{"formula": "w-ZnO with 8.33% S on the anion sublattice", "case": "Zn₄₈O₄₄S₄ cell at its equilibrium lattice parameters", "xc": "r2SCAN+rVV10", "remark": "not checked against measurements", "lattice constant a [Å]": 3.268, "lattice constant c [Å]": 5.278}